First-principles data

Task: estimate the r2SCAN meta-GGA result for BaBi7Ti6O24 (P1).
Answer: shear elastic modulus 53.5 GPa, Young's modulus 133 GPa, lateral contraction ratio ν 0.24, volumetric mass density 7.57 g/cm3, bulk modulus under hydrostatic loading 83.6 GPa and universal anisotropy index A^U 0.59

Task: estimate the HSE06 hybrid DFT result for Hf1 O12 Sr4 Zr3 (P-1).
Answer: theoretical energy gap 5.40 eV

Q: What does r2SCAN meta-GGA give for Sc2Au3Zn (P-3m1)?
A: The ε″ (interband, 3 eV) is 8.3 and the ε″ (interband, 5 eV) is 8.1.

Q: What does r2SCAN meta-GGA give for Ca1 In1 Mg1 (P63/mmc)?
A: The ε″ (interband, 0.5 eV) is 27, the ε″ (interband, 0.75 eV) is 17, the ε″ (interband, 1 eV) is 22, the ε″ (interband, 1.25 eV) is 28, the ε″ (interband, 1.5 eV) is 22 and the ε″ (interband, 2 eV) is 15.

Q: What does r²SCAN shifted to the HSE06 gap give for Hf3 N2 O3 (Cmc21)?
A: The n (E ∥ a, λ = 589 nm) is 2.18, the refractive index at 589 nm for light polarized along b is 2.32 and the nc(589 nm) is 2.26.

Q: What does r²SCAN+U give for Cl6 Na2 Np1 Rb1 (R3)?
A: The volume is 29.9 A^3/atom.

Q: What does r2SCAN meta-GGA give for LiPuBe2H8 (P-3)?
A: The on-site magnetic moment m_Pu is 4.31 μ_B.

Q: What does r²SCAN+rVV10 give for F3 Nb1 O1 (Aem2)?
A: The bulk modulus B0 is 54 GPa.

Q: What does r2SCAN meta-GGA give for MnAu6Ga (C2/m)?
A: The magnitude of the spin contribution to the manganese magnetic moment in the presence of SOC is 4.32 μ_B and the total spin magnetization with SOC is 4.49 μB per formula unit.

Q: What does r2SCAN meta-GGA give for Am1 Ba1 Cu3 O7 Sr1 (Pmm2)?
A: The magnitude of the spin contribution to the americium magnetic moment in the presence of SOC is 4.90 μ_B.

Q: What does r²SCAN+rVV10 give for Sr2Ag2USe5 (C2/m)?
A: The mean Bader atomic volume of silver is 21.4 Å^3, the mean Bader atomic volume of strontium is 19.6 Å^3, the mean Bader atomic volume of uranium is 20.7 Å^3 and the mean Bader atomic volume of selenium is 31.9 Å^3.

Q: What does r2SCAN meta-GGA give for C1 In1 Nb1 Ti1 (P-6m2)?
A: The mean Bader charge on titanium atoms is 1.49 e, the mean Bader charge on niobium atoms is 1.16 e, the mean Bader charge on indium atoms is -0.67 e and the mean Bader charge on carbon atoms is -1.99 e.

Q: What does r²SCAN+U give for H1 O5 V2 (C2/m)?
A: The formation enthalpy is -2.11 eV/atom.

Q: What does r2SCAN meta-GGA give for Al1 Fe6 Zn2 (C2/m)?
A: The principal EFG component Vzz at the Zn site is -1.86 ×10²¹ V/m², the asymmetry parameter of the electric field gradient at Zn is 0.50, the Zn quadrupolar coupling constant CQ (absolute value) is 5.48 MHz, the max. NQR freq. (Zn) is 1.57 MHz, the principal EFG component Vzz at the Al site is -1.53 ×10²¹ V/m² and the asymmetry parameter of the electric field gradient at Al is 0.03.

Task: estimate the HSE06 hybrid DFT result for Cs2 F6 K1 Rh1 (Fm-3m).
Answer: theoretical energy gap 4.64 eV

Task: estimate the r2SCAN meta-GGA result for CdP2 (Pna21).
Answer: elastic tensor component C44 41.0 GPa, elastic tensor component C55 31.1 GPa and elastic tensor component C66 30.9 GPa

Q: What does r²SCAN+rVV10 give for Al2 Se4 Te1 (I4/m)?
A: The ab-plane hole mass is 1.1 m_e and the hole effective mass along the c axis is 0.82 m_e.

Q: What does r²SCAN+rVV10 give for Ag3 Sb1 Te3 (R-3)?
A: The electron effective mass is 0.22 m_e.

Task: estimate the r2SCAN meta-GGA result for Cu8 Mg1 (I4/mmm).
Answer: Cu 3d orbital occupancy per atom 9.8 and occupied Cu 3d band centre relative to EF -3.10 eV

Task: estimate the r²SCAN+rVV10 result for Nb1 Te5 (Cmcm).
Answer: magnetic moment 0.00 μB/atom

Q: What does r²SCAN+rVV10 give for FrReBr6 (C2/c)?
A: The DOS at the Fermi level is 0.55 per eV per atom.

Task: estimate the r2SCAN meta-GGA result for Ga2 Ir1 La5 (Pbam).
Answer: electronic density of states N(EF) with SO coupling 0.86 per eV per atom

Task: estimate the r²SCAN+U result for Rb2CrCl5·H2O (Pnma).
Answer: elastic tensor component C44 11.5 GPa, elastic tensor component C55 8.7 GPa and elastic tensor component C66 11.1 GPa

Q: What does r²SCAN+rVV10 give for NaTlRuCl6 (C2)?
A: The E above hull is 60 meV per atom, the cohesive energy Ec is 3.18 eV/atom, the volumetric mass density is 3.75 g/cm3 and the E_form (SOC) is -1.159 eV/atom.